Calculated properties

We ran PBEsol (partly with r2SCAN force constants) + T-matrix and Boltzmann transport on an Al_{i} center in c-boron phosphide (1E20 defects/cc, defect charge +3, free-carrier scattering off) (remark: the same calculation in r2SCAN missed its lab check on dopants that give free carriers; from a small supercell, whose images affect the defect strongly) and found that its mean phonon-defect scattering rate (1.5 THz) is 0.049 ns⁻¹, its mean phonon-defect scattering rate (2 THz) is 0.16 ns⁻¹, its mean phonon-defect scattering rate (3 THz) is 0.98 ns⁻¹, its mean phonon-defect scattering rate (4 THz) is 4.1 ns⁻¹, its mean phonon-defect scattering rate (6 THz) is 50 ns⁻¹ and its mean phonon-defect scattering rate (8 THz) is 110 ns⁻¹.
When an isolated system of one neutral palladium atom and one neutral cesium atom (lowest state found, a positive value means Cs is the positive end of the dipole) is calculated with scalar-relativistic r2SCAN, the dipole moment (0.8 Å apart) is 0.73 D, the dipole moment (0.9 Å apart) is -1.82 D, the dipole moment (1 Å apart) is 1.08 D, the dipole moment (1.1 Å apart) is 2.22 D, the dipole moment (1.2 Å apart) is 2.86 D and the dipole moment (1.3 Å apart) is 3.28 D.
When a C_{i} center in ruthenium monosilicide (Pm-3m, #221) (C at the most stable site, with 2 Si and 4 Ru neighbors, relative to diamond) is calculated with r2SCAN+rVV10 on rescaled r2SCAN geometries (remark: not checked against measurements), the solution energy (without zero-point energy) is 3.58 eV.
We ran B2GP-PLYP-D3(BJ)//ωB97X-D3(BJ) on the gas-phase dissociative ionization e⁻ + AsH2(OEt) → AsH2 + OEt⁺ (rearranged) + 2 e⁻ (remark: not checked against measurements) and found that its thermochemical threshold energy at 0 K is 9.13 eV.
When thermal ALD, film: CoAl, starting surface: CoAl(110), mixed Al/Co termination, pulse sequence: Co2(CO)8, Al(CH3)3, H2 (doses: 10 Pa for 2 s then 100 Pa for 10 s then 100 Pa for 10 s, with 5 s purges) is calculated with a mean-field microkinetic model on optB88-vdW//rev-vdW-DF2 (worse than guessing on published processes) (remark: this model missed its lab check; growth from the precursor alone may be false; the model has no sink for the precursor's carbon, so any that stays limits growth; unlimited, CVD-like growth from an endless supply of gas, off the film's composition, with solid C favoured), the net Al growth per cycle (400 °C) is 7.0 atoms/nm² and the net Co growth per cycle (400 °C) is 160000 atoms/nm².
When the reactant complex of the gas-phase abstraction RhH(CO)4 + OH → Rh(CO)4 + H2O (doublet) is calculated with ωB97X-D3(BJ), the Rh-H distance (bond that the reaction breaks) is 1.57 Å, the Rh-H Mayer bond order (bond that the reaction breaks) is 0.82, the O-H distance (bond that the reaction forms) is 3.01 Å and the O-H Mayer bond order (bond that the reaction forms) is 0.00.
We ran ωB97X-D3(BJ) on gaseous GeMe3(OSiH3)⁺ (doublet, cation of: trimethyl(siloxy)germane) and found that its zero-point energy is 3.753 eV.
When the reaction O-[C3H9Si]* + HfCl4 → O-HfCl3* + [C3H9Si]Cl at a full inhibitor layer of (dimethylamino)trimethylsilane (bound by SiMe3(NMe2) + H* → SiC3H9* + C2H7N; 2.7 per nm²), less one molecule per cell, on a-Al2O3 slab with 7.2 surface OH per nm² (1.11 nm² periodic slab, gas held at 10 Pa) is calculated with transition-state theory on HSE06-D3(BJ)//r2SCAN+rVV10 (remark: not checked against measurements; one patch of a glass that a learned potential made; the slab has a lower form; with estimated vibrations), the log10 of the net rate per site in s⁻¹, ignoring competing reactions (150 °C) is -9.5, the log10 of the net rate per site in s⁻¹, ignoring competing reactions (250 °C) is -5.2 and the log10 of the net rate per site in s⁻¹, ignoring competing reactions (350 °C) is -2.2.
We ran optB88-vdW//r2SCAN+rVV10 on the reaction Mo(C6H6)2 → C12H11Mo* + H* (by C-H scission) at a full inhibitor layer of aniline (bound by aniline → C6H6N* + ½ H2; 2.6 per nm²) on bare Mo(110) (1.54 nm² cell) (remark: not checked against measurements; a structure isn't fully relaxed; an unconfirmed saddle; the inhibitors move aside, over an unknown barrier) and found that its transition-state energy (relative to the separated reactants) is 1.08 eV and its shift of the transition-state energy by the inhibitor (inhibited less uninhibited surface, each at its best site) is 3.71 eV.
When an O atom (bonded to 2 In and 1 Ga; 3.14 Å from the defect) at interstitial H (charge -1; as H on metal; nearest metals In at 1.9 Å, In at 2.2 Å, Ga at 2.6 Å, Ga at 2.6 Å and Zn at 2.8 Å) in InGaZnO4 (amorphous) is calculated with r2SCAN (remark: such values missed their lab check; a learned potential made the glass; usually not the lowest form at this charge), the quadrupole coupling C_Q of ¹⁷O is 5.44 MHz and the field-gradient asymmetry η is 0.37.
We ran PBEsol on SnS-structured monolayer GeSe (εxx = εyy = +4%, non-polar configuration with a and b of the polar phase) (remark: not checked against measurements) and found that its energy relative to the polar form is 105.12 meV per 4-atom cell.
We ran r2SCAN on the (N_{O} + Mg_{Si}) complex in alpha-quartz silica (q = +1, point group C1) and found that its bond length N-O (at the defect) is 1.259 Å and its net spin moment is 2 μB.
When a Ga_{Ca} center in cubic calcium fluoride is calculated with DD-RSH-CAM (remark: the host's gap may be too wide; this method missed its lab check), the transition level above valence band (+1/-1) is 8.98 eV and the transition level below conduction band (+1/-1) is 4.36 eV.
When the gas-phase reaction TiCp2Cl2 + H2O → TiCp2Cl(OH) + HCl is calculated with ωB97M-V//PBE0-D3(BJ) (remark: not checked against measurements), the reaction enthalpy at 298 K is 42.0 kJ/mol, the Gibbs energy of reaction at 298 K and 1 bar is 42 kJ/mol, the Gibbs energy of reaction at 500 K and 1 bar is 42 kJ/mol and the Gibbs energy of reaction at 700 K and 1 bar is 41 kJ/mol.
We ran HSE06 on V_OH defect (one H inside an O vacancy) in a-In-Ga-Zn-O with In:Ga:Zn = 4:1:1 (mean over 3 sites with 4 In around the site, Fermi level at the conduction band minimum, against ½O2 and ½H2) (remark: a learned potential made the glass; not checked against measurements; some of its traps are shallow in r2SCAN, and may ionise in a larger cell) and found that its formation energy (charge -1) is 4.96 eV.
We ran rev-vdW-DF2 on bond scission in SiClI3* yielding SiI3* + Cl* on Si-terminated TiSi(210) (axes chosen so that b < c < a) (remark: not checked against measurements; an adsorbate has partly split) and found that its reaction energy (each species adsorbed separately) is -0.62 eV.
We ran r2SCAN with semicore states on a Ga atom (bonded to 4 O at 1.82 to 1.90 Å) (the higher in coupling of 2 such) in amorphous indium gallium zinc oxide with an atomic ratio of In:Ga:Zn = 1:3:2 (no defects, quench #1) (remark: such values missed their lab check; a learned potential made the glass) and found that its quadrupole coupling C_Q of ⁷¹Ga is 29.1 MHz.
We ran PBE0-D3(BJ)/SMD//B3LYP-D4 on the H3PO4-aided aqueous reaction of water with the SiO2 model cluster Si(OH)2F-OSiH3 that breaks the Si–O bond (1 M etchant, 3 more waters treated explicitly, associative channel) (remark: this method missed its lab check) and found that its Gibbs energy of the reactant complex relative to the separated reactants (25 °C) is 19.3 kJ/mol, its Gibbs energy of the first transition state relative to the separated reactants (Si-O forms, 25 °C) is 53.8 kJ/mol, its Gibbs energy of the first intermediate relative to the separated reactants (adduct, 25 °C) is 46.3 kJ/mol, its Gibbs energy of the second transition state relative to the separated reactants (H transfer, 25 °C) is 43.6 kJ/mol, its Gibbs energy of the second intermediate relative to the separated reactants (adduct, 25 °C) is 45.8 kJ/mol and its Gibbs energy of the third transition state relative to the separated reactants (H transfer, 25 °C) is 46.0 kJ/mol.
When a freestanding (011)-oriented HfO2 thin film 8 cation layers thick, cut from the ferroelectric orthorhombic Pca2_1 phase (polar axis c, with 1 × (O²⁻ added on the positive face and O²⁻ taken off on the negative face) per 37 Å² cell) is calculated with PBEsol on r2SCAN+rVV10 geometries (remark: not checked against measurements; it may have no barrier to the lower form; only metastable), the vacuum level at the polarization's positive face minus that at its negative face is 1.53 eV.
When an interstitial O2 molecule in amorphous In-Zn oxide (In:Zn = 2:1) (at a site beside a void where it rests at charge 0 as a triplet O2 molecule, with O bonded to Zn at 2.33 Å, and O bonded to Zn at 2.35 Å, Fermi level at the conduction band minimum, against O2 gas) is calculated with HSE06 (relaxed in HSE06) (remark: a learned potential made the glass; not checked against measurements, and a related check on crystals missed; without dispersion; one site in one model; includes a lasting rearrangement of the glass), the formation energy (charge -1) is 0.42 eV and the formation energy (charge -2) is -0.18 eV.
When an ordered monolayer of the alkyne C20H38 (R-C≡CH → RCC* + ½ H2, R = octadecyl) on pristine Au(111) (3.92 molecules/nm², 2 per cell) is calculated with rev-vdW-DF2 (remark: this kind of calculation missed its lab check; such tilts were far too large; without the herringbone reconstruction), the mean tilt of the tails from the surface normal is 49.5 degrees.
We ran r2SCAN-D4//ωB97X-D3(BJ) on the bimolecular gas-phase addition step H2O + RuOF4 → Ru(OH)2F4 (remark: not checked against measurements; spin-contaminated) and found that its reaction enthalpy at 298 K is 19.8 kJ/mol.
We ran optB88-vdW//rev-vdW-DF2 on an adlayer of atomic Si on Si-terminated IrSi(011) (axes b < a < c) (1.57 nm² cell) (remark: not checked against measurements; lies above a mixture of thinner and denser layers in rev-vdW-DF2) and found that its mean formation energy per adsorbate (5.1 per nm², against SiH4(g) and H2(g)) is -0.43 eV.
When the gas-phase dissociation TiCl4(NCMe) → TiCl4 + MeCN (NCMe: acetonitrile) is calculated with r2SCAN-D4//ωB97X-D3(BJ) (remark: not checked against measurements), the bond dissociation energy at 0 K is 0.39 eV.